DFT results

(2×2)-O/Ru(0001) (0.25 ML, hcp hollow), C atom (bonded to 2 H, C and S) of intact adsorbed BuSH, 0.99 nm⁻² coverage by r2SCAN ΔSCF on r2SCAN+rVV10 geometries (remark: not checked against measurements) -> core-level C 1s binding-energy shift (relative to C bonded to 2 H, C and S in gaseous BuSH, after adding the adsorbate-free surface's work function) -1.18 eV, initial-state part of the C 1s shift (relative to C bonded to 2 H, C and S in gaseous BuSH, after adding the adsorbate-free surface's work function) 1.20 eV, final-state (screening) part of the C 1s shift (relative to C bonded to 2 H, C and S in gaseous BuSH, after adding the adsorbate-free surface's work function) -2.38 eV
(101) surface of α-cristobalite SiO2 with NH2 at a coverage of 4.9 nm⁻², C atom (in C3H9Si; bonded to 3 H and Si; one of 3 alike) of the adsorbed product of the step N-H* + SiMe3(NMe2) → N-SiMe3* + HNMe2, 0.61 nm⁻² coverage by r2SCAN ΔSCF on r2SCAN+rVV10 geometries (remark: not checked against measurements; one of several forms of this termination; the surface is metastable, as it has a lower form; the product may have lower forms) -> C 1s binding energy shift vs. C bound to 3 H and Si in gas-phase DMATMS -1.11 eV, initial-state term of the carbon 1s core-level shift (CLS), taking carbon bonded to 3 H and Si in an isolated (CH₃)₃SiN(CH₃)₂ molecule as zero -0.46 eV, relaxation contribution to the C 1s XPS chemical shift (referenced to C with 3 H and one Si as bonded neighbors in TMSDMA vapor) -0.65 eV
fluorinated monoclinic HfO2(-111), with 18.3 F per nm², C atom (bonded to H and 2 O) of intact adsorbed HCOOH, coverage 0.76 per nm² by r2SCAN ΔSCF on r2SCAN+rVV10 geometries (remark: not checked against measurements; the surface is metastable, as it has a lower form; a bond of the surface opens; less sure, as electrons probably drifted into a level that the hole pulls down) -> C 1s binding energy shift vs. gaseous HCOOH (reference C bonded to H and 2 O) 0.78 eV, final-state (screening) part of the C 1s shift (relative to C bonded to H and 2 O in gaseous HCOOH) -1.62 eV
Mo(110) (clean surface), C atom (bonded to H, N and C, and to Mo of the surface; one of 2 alike) of intact adsorbed 1,3-dimethylimidazol-2-ylidene, 0.89 nm⁻² coverage by r2SCAN ΔSCF on r2SCAN+rVV10 geometries (remark: not checked against measurements) -> core-level C 1s binding-energy shift (relative to C bonded to H, C and N in gaseous IMe, after adding the adsorbate-free surface's work function) -1.12 eV, initial-state part of the C 1s shift (relative to C bonded to H, C and N in gaseous IMe, after adding the adsorbate-free surface's work function) 1.93 eV, final-state (screening) part of the C 1s shift (relative to C bonded to H, C and N in gaseous IMe, after adding the adsorbate-free surface's work function) -3.05 eV
4H-SiC in P6_3mc, hexagonal, complex of antisite C on the Si sublattice and substitutional O on the C site, 4H polytype, charge 0, on the Si site with 4 C at 1.88 to 1.89 Å and the C site with 4 Si at 1.88 to 1.90 Å, atom: C with 3 C at 1.60 to 1.61 Å, part of the defect by r2SCAN ΔSCF (remark: such values missed their lab check) -> ΔEB(C 1s) relative to the perfect-crystal C site average 1.04 eV, initial-state term of ΔEB(C 1s) (reference: mean over C sites in the perfect lattice) 1.68 eV, screening contribution to the C 1s binding-energy shift vs. the carbon site average in the pristine crystal -0.64 eV
bare NiSi(010), in the setting Pnma, whose b is the shortest axis, C atom (bonded to 3 H and C) of intact adsorbed EtCOOH, coverage 0.89 per nm² by r2SCAN ΔSCF on r2SCAN+rVV10 geometries (remark: not checked against measurements; the thin slab distorts; the surface is metastable, as it has a lower form; at best metastable, as a reacted form is lower; a bond of the surface opens) -> C 1s XPS chemical shift from C bound to 3 H and one C in gas-phase CH3CH2COOH, with the work function of the surface before adsorption added -1.81 eV, initial-state part of the C 1s shift (relative to C bonded to 3 H and C in gaseous EtCOOH, after adding the adsorbate-free surface's work function) 0.24 eV, final-state (screening) part of the C 1s shift (relative to C bonded to 3 H and C in gaseous EtCOOH, after adding the adsorbate-free surface's work function) -2.05 eV
bare Si(100) in the p(2×2) buckled-dimer reconstruction, C atom (bonded to 3 H and Si; one of 6 alike) of intact adsorbed SiMe3(NHSiMe3), 0.85 nm⁻² coverage by HSE06 ΔSCF on r2SCAN+rVV10 geometries (remark: not checked against measurements; at best metastable, as a reacted form is lower) -> core-level C 1s binding-energy shift (relative to C bonded to 3 H and Si in gaseous SiMe3(NHSiMe3)) -0.09 eV
Ir(111)-(2×2)-O (θ = 1/4, fcc sites), C atom (in C5MoO5; bonded to O, and to 3 Ir of the surface) of reacted Mo(CO)6 (split into C5MoO5 (on Ir and O) and CO (on Ir)), 0.98 nm⁻² coverage by PBEsol ΔSCF on r2SCAN+rVV10 geometries (remark: not checked against measurements; other products may be lower) -> C 1s core-level shift (work function of the adsorbate-free surface added) with respect to C bound to O and Mo in gaseous molybdenum hexacarbonyl -1.95 eV
bare Co(0001), C atom (bonded to 2 F and C, and to Co of the surface; one of 2 alike) of intact adsorbed hexafluorobutadiene, coverage 1.19 per nm² by PBEsol ΔSCF on r2SCAN+rVV10 geometries (remark: not checked against measurements) -> C 1s binding energy shift with respect to C bound to 2 F and another C in gaseous C4F6 (adsorbate-free surface's work function added) -3.06 eV
clean β-Si3N4(0001) surface, C atom (bonded to H and 2 C) of intact adsorbed aniline, 0.67 nm⁻² coverage by HSE06 ΔSCF on r2SCAN+rVV10 geometries (remark: not checked against measurements; the surface is metastable, as it has a lower form) -> core-level C 1s binding-energy shift (relative to C bonded to H and 2 C in gaseous aniline, 1.39 and 1.40 Å from its heavy neighbours) 0.75 eV
Cu(111) (clean surface), C atom (bonded to H and 2 C, and to Cu of the surface; one of 4 alike) of intact adsorbed CpH, 1.14 nm⁻² coverage by r2SCAN ΔSCF on r2SCAN+rVV10 geometries (remark: not checked against measurements) -> core-level C 1s binding-energy shift (relative to C bonded to H and 2 C in gaseous CpH, 1.35 and 1.49 Å from its heavy neighbours, after adding the adsorbate-free surface's work function) -1.13 eV, initial-state part of the C 1s shift (relative to C bonded to H and 2 C in gaseous CpH, 1.35 and 1.49 Å from its heavy neighbours, after adding the adsorbate-free surface's work function) 2.05 eV, final-state (screening) part of the C 1s shift (relative to C bonded to H and 2 C in gaseous CpH, 1.35 and 1.49 Å from its heavy neighbours, after adding the adsorbate-free surface's work function) -3.18 eV
clean amorphous InGaZnO4 surface, C atom (bonded to 2 H and 2 C; one of 2 alike) of intact adsorbed Ru(EtCp)2, 0.86 nm⁻² coverage by PBEsol ΔSCF on r2SCAN+rVV10 geometries (remark: not checked against measurements; one small patch, and a learned potential made the glass; a bond of the surface opens) -> core-level C 1s binding-energy shift (relative to C bonded to 2 H and 2 C in gaseous Ru(EtCp)2) 1.09 eV